Computed values

When the aqueous conversion of [Mn(C6H4O2)2(H2O)]²⁻ (distorted trigonal bipyramidal, sextet, ligand bound by 4 phenolic O) to [Mn(C6H4O2)2]²⁻ (tetrahedral, sextet, ligand bound by 4 phenolic O) (balanced by liquid water; ligand, in any protonation state: catecholate) is calculated with PBE0-D3(BJ)/SMD//B3LYP-D4 with no outer waters (remark: not checked against measurements), the standard free energy change ΔG° at 25 °C is -7.7 kJ mol⁻¹. We ran PBE0-D3(BJ)/SMD//B3LYP-D4 with no outer waters on the aqueous conversion of [Ca(SO4)(OH)(H2O)5]⁻ (distorted pentagonal bipyramidal, singlet, ligand bound by 1 sulfuryl O) to [Ca(SO4)(OH)(H2O)6]⁻ (dodecahedral, singlet, ligand bound by 1 sulfuryl O) (balanced by liquid water; ligand, in any protonation state: sulfate) (remark: not checked against measurements) and found that its standard free energy change ΔG° at 25 °C is 12.0 kJ mol⁻¹. We ran r2SCAN-D4/SMD//B3LYP-D4 with no outer waters on the aqueous conversion of [Ta(C6H12NO3)(OH)2] (distorted octahedral, singlet, ligand bound by 3 alcohol O and 1 amine N) to [Ta(C6H13NO3)(OH)3] (pentagonal bipyramidal, singlet, ligand bound by 2 alcohol O, 1 alcohol OH and 1 amine N, protonated at coordinated alcohol O) (balanced by liquid water; ligand, in any protonation state: triethanolamine) (remark: not checked against measurements) and found that its standard free energy change ΔG° at 25 °C is 28.0 kJ mol⁻¹. We ran ωB97M-V/SMD//B3LYP-D4 with 12 explicit outer waters and a learned potential's vibrations on the aqueous conversion of [HgBr(H2O)5]⁺ (octahedral, singlet) to [HgBr(H2O)4]⁺ (trigonal bipyramidal, singlet) (balanced by liquid water) (remark: not checked against measurements; unsure by about 10 kJ/mol) and found that its standard free energy change ΔG° at 25 °C is 4.0 kJ mol⁻¹. We ran r2SCAN-D4/SMD//B3LYP-D4 with no outer waters on the aqueous conversion of [Pd(SO4)2(H2O)2]²⁻ (square planar, singlet, ligand bound by 2 sulfuryl O) to [Pd(SO4)2(H2O)]²⁻ (square planar, singlet, ligand bound by 3 sulfuryl O) (balanced by liquid water; ligand, in any protonation state: sulfate) (remark: not checked against measurements) and found that its standard free energy change ΔG° at 25 °C is -2.4 kJ mol⁻¹. We ran ωB97M-V/SMD//B3LYP-D4 with no outer waters on the aqueous conversion of [Zr(P2O7)(H2O)6] (square antiprismatic, singlet, ligand bound by 2 phosphoryl O) to [Zr(HP2O7)(OH)(H2O)3] (pentagonal bipyramidal, singlet, ligand bound by 3 phosphoryl O, protonated at phosphoryl O) (balanced by liquid water; ligand, in any protonation state: pyrophosphate) (remark: not checked against measurements) and found that its standard free energy change ΔG° at 25 °C is -20.0 kJ mol⁻¹. When the aqueous conversion of [Fe(C2H4NO2)3] (octahedral, sextet, ligand bound by 3 amine N and 3 carboxyl O) to [Fe(C2H4NO2)2(C2H5NO2)(OH)] (octahedral, sextet, ligand bound by 2 amine N and 3 carboxyl O, protonated at amine N) (balanced by liquid water; ligand, in any protonation state: glycinate) is calculated with ωB97M-V/SMD//B3LYP-D4 with 12 explicit outer waters and a learned potential's vibrations (remark: not checked against measurements; unsure by about 10 kJ/mol), the standard free energy change ΔG° at 25 °C is 11.0 kJ mol⁻¹. When the aqueous conversion of [Ce(C2H3O2)2(H2O)6]²⁺ (bicapped square antiprismatic, singlet, ligand bound by 4 carboxyl O) to [Ce(C2H3O2)2(H2O)7]²⁺ (capped square antiprismatic, singlet, ligand bound by 2 carboxyl O) (balanced by liquid water; ligand, in any protonation state: acetate) is calculated with LC-ωPBE-D3(BJ)/SMD//B3LYP-D4 with no outer waters (remark: not checked against measurements), the standard free energy change ΔG° at 25 °C is 19.3 kJ mol⁻¹. When the aqueous conversion of [Hf(C2O4)2(OH)2(H2O)]²⁻ (pentagonal bipyramidal, singlet, ligand bound by 4 carboxyl O) to [Hf(C2O4)2(OH)2(H2O)2]²⁻ (dodecahedral, singlet, ligand bound by 4 carboxyl O) (balanced by liquid water; ligand, in any protonation state: oxalate) is calculated with r2SCAN-D4/SMD//B3LYP-D4 with no outer waters (remark: not checked against measurements), the standard free energy change ΔG° at 25 °C is 23.6 kJ mol⁻¹. We ran r2SCAN-D4/SMD//B3LYP-D4 with no outer waters on the aqueous conversion of [Mo(H3SiO4)(OH)3(H2O)] (trigonal bipyramidal, triplet, ligand bound by 1 O, protonated at O ×3) to [Mo(H3SiO4)(OH)3(H2O)2] (octahedral, triplet, ligand bound by 1 O, protonated at O ×3) (balanced by liquid water; ligand, in any protonation state: silicate) (remark: not checked against measurements) and found that its standard free energy change ΔG° at 25 °C is 0.3 kJ mol⁻¹. We ran ωB97M-V/SMD//B3LYP-D4 with no outer waters on the aqueous conversion of [Hf(C6H4NO2)(OH)3(H2O)2] (capped octahedral, singlet, ligand bound by 1 carboxyl O and 1 ring N) to [Hf(C6H4NO2)(OH)3(H2O)] (octahedral, singlet, ligand bound by 1 carboxyl O and 1 ring N) (balanced by liquid water; ligand, in any protonation state: picolinate) (remark: not checked against measurements) and found that its standard free energy change ΔG° at 25 °C is -17.4 kJ mol⁻¹. When the aqueous conversion of [WCl(OH)5]²⁻ (octahedral, triplet) to [WOCl(OH)3]²⁻ (trigonal bipyramidal, singlet) (balanced by liquid water) is calculated with ωB97M-V/SMD//B3LYP-D4 with no outer waters (remark: not checked against measurements), the standard free energy change ΔG° at 25 °C is 39.4 kJ mol⁻¹. When the aqueous conversion of [ZnBr2(H2O)2] (tetrahedral, singlet) to [ZnBr2(H2O)3] (trigonal bipyramidal, singlet) (reaction balanced with liquid water) is calculated with LC-ωPBE-D3(BJ)/SMD//B3LYP-D4 with no outer waters (remark: not checked against measurements), the standard free energy change ΔG° at 25 °C is 10.9 kJ mol⁻¹. We ran PBE0-D3(BJ)/SMD//B3LYP-D4 with no outer waters on the aqueous conversion of [LaCl2(OH)(H2O)4] (distorted pentagonal bipyramidal, singlet) to [LaCl2(OH)(H2O)5] (dodecahedral, singlet) (reaction balanced with liquid water) (remark: not checked against measurements) and found that its standard free energy change ΔG° at 25 °C is 7.2 kJ mol⁻¹. We ran r2SCAN-D4/SMD//B3LYP-D4 with no outer waters on the aqueous conversion of [Pb(CH2N5)2(H2O)3] (roughly square pyramidal, singlet, ligand bound by 2 ring N) to [Pb(CH2N5)(CH3N5)(OH)] (trigonal pyramidal, singlet, ligand bound by 2 ring N, protonated at ring N) (balanced by liquid water; ligand, in any protonation state: 5-aminotetrazolate) (remark: not checked against measurements) and found that its standard free energy change ΔG° at 25 °C is -4.9 kJ mol⁻¹. When the aqueous-phase transformation of octahedral [GaBr2(H2O)4]⁺ (S = 0) into trigonal bipyramidal [GaBr2(H2O)3]⁺ (S = 0) (reaction balanced with liquid water) is calculated with ωB97M-V/SMD//B3LYP-D4 with no outer waters (remark: not checked against measurements), the standard free energy change ΔG° at 25 °C is 5.8 kJ mol⁻¹. When the aqueous conversion of [Cu(C10H8N2)(H2O)2]⁺ (distorted tetrahedral, singlet, ligand bound by 2 ring N) to [Cu(C10H8N2)(H2O)]⁺ (trigonal planar, singlet, ligand bound by 2 ring N) (balanced by liquid water; ligand, in any protonation state: 2,2′-bipyridine) is calculated with PBE0-D3(BJ)/SMD//B3LYP-D4 with no outer waters (remark: not checked against measurements), the standard free energy change ΔG° at 25 °C is -5.6 kJ mol⁻¹. We ran r2SCAN-D4/SMD//B3LYP-D4 with no outer waters on the aqueous conversion of [TaO(C2H4NO2)(OH)3]⁻ (distorted octahedral, singlet, ligand bound by 1 O on N and 1 carbonyl O, protonated at amide N) to [Ta(C2H4NO2)(OH)5]⁻ (pentagonal bipyramidal, singlet, ligand bound by 1 O on N and 1 carbonyl O, protonated at amide N) (balanced by liquid water; ligand, in any protonation state: acetohydroxamate) (remark: not checked against measurements) and found that its standard free energy change ΔG° at 25 °C is 23.9 kJ mol⁻¹. When the aqueous conversion of [WO2(C2H2O3)(OH)]⁻ (distorted square pyramidal, singlet, ligand bound by 1 alcohol O and 1 carboxyl O) to [WO2(C2H2O3)(OH)(H2O)]⁻ (octahedral, singlet, ligand bound by 1 alcohol O and 1 carboxyl O) (balanced by liquid water; ligand, in any protonation state: glycolate) is calculated with ωB97M-V/SMD//B3LYP-D4 with no outer waters (remark: not checked against measurements), the standard free energy change ΔG° at 25 °C is 14.1 kJ mol⁻¹. We ran LC-ωPBE-D3(BJ)/SMD//B3LYP-D4 with no outer waters on the aqueous conversion of [Ce(C3H2O4)3(H2O)2]³⁻ (distorted square antiprismatic, doublet, ligand bound by 6 carboxyl O) to [Ce(C3H2O4)3]³⁻ (octahedral, doublet, ligand bound by 6 carboxyl O) (balanced by liquid water; ligand, in any protonation state: malonate) (remark: not checked against measurements) and found that its standard free energy change ΔG° at 25 °C is -10.2 kJ mol⁻¹. When the aqueous conversion of [CoBr(H2O)5]²⁺ (octahedral, singlet) to [CoBr(H2O)5]²⁺ (octahedral, quintet) is calculated with PBE0-D3(BJ)/SMD//B3LYP-D4 with no outer waters (remark: not checked against measurements; a species may have a lower form), the standard free energy change ΔG° at 25 °C is -10.9 kJ mol⁻¹. When the aqueous conversion of [Hg(NO3)2(H2O)4] (distorted octahedral, singlet, ligand bound by 2 O) to [Hg(NO3)2(H2O)2] (seesaw, singlet, ligand bound by 2 O) (balanced by liquid water; ligand, in any protonation state: nitrate) is calculated with ωB97M-V/SMD//B3LYP-D4 with no outer waters (remark: not checked against measurements), the standard free energy change ΔG° at 25 °C is -11.2 kJ mol⁻¹. When the aqueous conversion of [Co(C4H5O6)(H2O)4]²⁺ (octahedral, singlet, ligand bound by 1 alcohol OH and 1 carboxyl O, protonated at alcohol O, carboxyl O and coordinated alcohol O) to [Co(C4H5O6)(H2O)5]²⁺ (octahedral, quintet, ligand bound by 1 carboxyl O, protonated at alcohol O and carboxyl O ×2) (balanced by liquid water; ligand, in any protonation state: L-tartrate) is calculated with LC-ωPBE-D3(BJ)/SMD//B3LYP-D4 with no outer waters (remark: not checked against measurements), the standard free energy change ΔG° at 25 °C is 35.8 kJ mol⁻¹. When the aqueous conversion of [Co(C4H5NO4)(H2O)3] (octahedral, quartet, ligand bound by 1 amine N and 2 carboxyl O) to [Co(C4H5NO4)(H2O)4] (octahedral, quartet, ligand bound by 1 amine N and 1 carboxyl O) (balanced by liquid water; ligand, in any protonation state: L-aspartate) is calculated with ωB97M-V/SMD//B3LYP-D4 with 12 explicit outer waters and a learned potential's vibrations (remark: not checked against measurements; unsure by about 10 kJ/mol), the standard free energy change ΔG° at 25 °C is 35.0 kJ mol⁻¹.